Calculated properties

trigonal FeNi2Pd6 in P-3, No. 147 | r2SCAN meta-GGA | Fe 3d orbital occupancy per atom 6.4 | occupied Fe 3d band centre relative to E_F -3.69 eV | Ni 3d orbital occupancy per atom 8.7 | occupied Ni 3d band centre relative to E_F -2.31 eV | Pd 4d orbital occupancy per atom 9.3 | occupied Pd 4d band centre relative to E_F -2.90 eV